| Crystal | Space group | System | Method | Result | experimental value |
|---|---|---|---|---|---|
| NiCoHfSi3 | R3m, #160 | - | r2SCAN meta-GGA | density of states N(E) averaged over approximately E_F ± 0.2 eV 0.313 states/eV per atom | - |
| NiWHf2 | P4/mmm, #123 | at the lattice parameters of Ti2WNi | DFT (PBEsol) | density of states N(E) averaged over approximately E_F ± 0.2 eV 0.757 states/eV per atom; mean Fermi speed 4.045 10⁵ m/s | - |
| Ga2Mg | C2/c, #15 | - | HSE06 hybrid DFT | density of states N(E) averaged over approximately E_F ± 0.2 eV 0.356 states/eV per atom | - |
| TiSe | P63/mmc | -0.5% uniaxial strain along [0001] | HSE06 hybrid DFT | density of states N(E) averaged over approximately E_F ± 0.2 eV 0.365 states/eV per atom; mean Fermi speed 2.945 10⁵ m/s; strain energy E_s 0.354 meV per atom; stress along the uniaxial loading direction (positive for tension) -1.100 GPa | - |
| AlCo2Sc | Fm-3m, #225 | at the lattice parameters of ScCo2Sn | DFT (PBEsol) | density of states N(E) averaged over approximately E_F ± 0.2 eV 0.303 states/eV per atom; mean Fermi speed 2.870 10⁵ m/s; largest on-site spin moment 0.000 Bohr magnetons | - |
| B2 RuTi | - | - | DFT-LDA | density of states N(E) averaged over approximately E_F ± 0.2 eV 0.264 states/eV per atom; mean Fermi speed 7.477 10⁵ m/s | - |
| Zr6Ge2Al | P-62m, #189 | - | r2SCAN meta-GGA | density of states N(E) averaged over approximately E_F ± 0.2 eV 0.980 states/eV per atom | - |
| Ir4N | Pm-3m, #221 | at the lattice parameters of Co4N | r2SCAN meta-GGA | density of states N(E) averaged over approximately E_F ± 0.2 eV 0.850 states/eV per atom | - |
| Al3BN2As2 | Cm, #8 | - | SG4 | density of states N(E) averaged over approximately E_F ± 0.2 eV 0.069 states/eV per atom | - |
| ZrNbIn | I4mm | - | HSE06 hybrid DFT | density of states N(E) averaged over approximately E_F ± 0.2 eV 0.760 states/eV per atom; mean Fermi speed 2.851 10⁵ m/s | - |
| CuAl2-type FeGe2 | - | uniaxial strain ∥ [001]: -1.6% | r²SCAN+rVV10 | density of states N(E) averaged over approximately E_F ± 0.2 eV 0.390 states/eV per atom; spin polarization ratio near the Fermi energy -6.20 %; largest on-site spin moment 1.954 Bohr magnetons | unstrained FeGe2 (I4/mcm): ordered moment = 1 μB (for Fe, 4.2 K, approximate) |
| Al2MnCr3 | P4mm, #99 | at the lattice parameters of Cr3MnGa2 | DFT-LDA | density of states N(E) averaged over approximately E_F ± 0.2 eV 0.680 states/eV per atom | - |
| LaSc2Ga2 | I4/mmm | - | r²SCAN+SOC | density of states N(E) averaged over approximately E_F ± 0.2 eV 0.713 states/eV per atom | - |
| AlTe | Fm-3m, #225 | - | vdW-DF-C09 | density of states N(E) averaged over approximately E_F ± 0.2 eV 0.451 states/eV per atom; mean Fermi speed 9.626 10⁵ m/s | - |
| MnYSi | P4/nmm, #129 | at the lattice parameters of LaMnSi | DFT-LDA | density of states N(E) averaged over approximately E_F ± 0.2 eV 0.735 states/eV per atom; spin polarization ratio near the Fermi energy -53.90 %; largest on-site spin moment 1.993 Bohr magnetons | - |
| TiZrSe4 | P2/m, #10 | - | DFT-LDA | density of states N(E) averaged over approximately E_F ± 0.2 eV 0.243 states/eV per atom | - |